Simulation summary

Task: estimate the vdW-DF-cx result for MgLu3C (space group Pm-3m).
Answer: density of states N(E) averaged over approximately EF ± 0.2 eV 1.216 states/eV per atom

Task: estimate the HSEsol+SOC result for LaNi2P2 (space group I4/mmm) (+2% biaxial strain in the (001) plane).
Answer: density of states N(E) averaged over approximately EF ± 0.2 eV 0.293 states/eV per atom

Task: estimate the DFT (PBEsol) result for MoPt4 (space group I4/m) (+1% biaxial strain in (001), no Poisson relaxation).
Answer: density of states N(E) averaged over approximately EF ± 0.2 eV 0.930 states/eV per atom, elastic strain energy 5.955 meV atom⁻¹ and mean in-plane normal stress in the tension-positive convention 6.162 GPa

Q: What does r2SCAN+SOC give for Nb3Au (space group Pm-3n) (+0.5% biaxial strain in the (110) plane)?
A: The density of states N(E) averaged over approximately EF ± 0.2 eV is 1.396 states/eV per atom, the elastic strain energy is 0.747 meV atom⁻¹ and the mean in-plane normal stress in the tension-positive convention is 1.329 GPa.

Task: estimate the GAM result for TaPd5 (space group Cmmm).
Answer: density of states N(E) averaged over approximately EF ± 0.2 eV 0.552 states/eV per atom

Task: estimate the r2SCAN meta-GGA result for Sr2IrGe (space group R3m).
Answer: density of states N(E) averaged over approximately EF ± 0.2 eV 0.801 states/eV per atom, average Fermi velocity 4.020 10⁵ m/s, polarization-averaged intraband plasma energy 4.161 eV, free-carrier plasma energy in the ab plane 4.859 eV, ρ × λ (directional average) 16.75 10⁻¹⁶ Ω m² and resistivity–mean free path product in the basal plane 12.60 10⁻¹⁶ Ω m²

Q: What does AM05 give for ZrSi2CGe2 (space group Imm2)?
A: The density of states N(E) averaged over approximately EF ± 0.2 eV is 0.338 states/eV per atom.

Q: What does HSE06 hybrid DFT give for Zr3In2Si (space group P4/mmm) (in the unit cell of Zr3In2Al)?
A: The density of states N(E) averaged over approximately EF ± 0.2 eV is 0.464 states/eV per atom.

Task: estimate the rVV10 result for Ta5Sn (space group Cmmm).
Answer: density of states N(E) averaged over approximately EF ± 0.2 eV 0.736 states/eV per atom

Q: What does DFT-LDA give for La2AgIn3 (space group P3m1) (pressurized to 1.5 GPa)?
A: The density of states N(E) averaged over approximately EF ± 0.2 eV is 0.286 states/eV per atom.

Q: What does HISS give for TaW2Nb (space group C2/m) (in the unit cell of TaW2Mo)?
A: The density of states N(E) averaged over approximately EF ± 0.2 eV is 0.635 states/eV per atom and the average Fermi velocity is 6.995 10⁵ m/s.

Q: What does HISS give for LiSrZnF6 (space group P312) ((0001) biaxial strain, ε = +1.5%)?
A: The density of states N(E) averaged over approximately EF ± 0.2 eV is 0.983 states/eV per atom, the elastic strain energy is 1.603 meV atom⁻¹ and the mean in-plane normal stress in the tension-positive convention is 1.205 GPa.